formula; functional; remark; dissociation energy at 0 K [eV]
gas-phase reaction P(NCO)₃⁻ → P(NCO)₂⁻ + NCO; ωB97M-V//ωB97X-D3(BJ); not checked against measurements; 2.69